We ran r2SCAN on a learned potential's paths on oxygen vacancy hopping in YScO₃ (yttrium scandate) (Ibca) (ion charge: -2, path: the easiest that leads in all three directions) and found that its migration barrier in all three directions is 0.97 eV.
When substitutional calcium on the yttrium site in B1 yttrium nitride is calculated with HSE06, the transition level above valence band (0/-1) is 0.00 eV and the transition level below conduction band (0/-1) is 1.10 eV.
When MnSbS₂Cl (Pnma) is calculated with r2SCAN+rVV10, the net moment is 0.0 μB/atom.
We ran r2SCAN+U on the (111) face of barium calcium iron fluoride BaCaFeF₇ (P2/c) (top layer F, then 3 F) and found that its surface energy is 0.4 J/m2.
When the (10-12) face of GeAsTe₃ (P-31m) (top layer Te, then Te, GeAs, Te and Te) is calculated with r2SCAN+rVV10, the tensile surface stress averaged over directions is 0.1 N/m.
When a random solid solution of Y₀.₅Gd₀.₅VO₃ (Pnma) is calculated with r2SCAN+U, the mixing energy is 0.8 meV/atom, the interaction parameter is 0.015 eV per shared site, the net spin moment is 0.30 μB/atom, the density is 6.46 g/cm³ and the volume above Vegard's law is 0.0 %.
We ran r2SCAN on the (112) surface of NbGa2Al (I-4m2) (ending in NbGa2Al over NbGa2Al) and found that its surface energy is 1.6 J/m2.
When the (001) face of Al₂SbP (I-42d) (top layer a half layer of Al, then SbP) is calculated with r2SCAN+rVV10, the calculated gap at face is 1.16 eV.
We ran r2SCAN on the (011) face of MoPt2-type Pt₂W (top layer Pt, then W) and found that its work function is 5.4 eV.
When the calcium arsenide Ca₂As (Cmcm) is calculated with r2SCAN+rVV10, the calculated band gap is 0.5 eV.
When the (110) face of SrZrF₆ (strontium hexafluorozirconate) (Cmme) (top layer F, then F and F) is calculated with r2SCAN, the outer atoms move out from slab middle (F) is 0.04 Å.
When interstitial O in ferroelectric LiNbO3 (R3c) is calculated with HSE06, the transition level above valence band (+2/+1) is 1.69 eV, the transition level below conduction band (+2/+1) is 3.44 eV, the transition level above valence band (+1/0) is 1.78 eV, the transition level below conduction band (+1/0) is 3.34 eV, the transition level above valence band (0/-2) is 2.90 eV and the transition level below conduction band (0/-2) is 2.22 eV.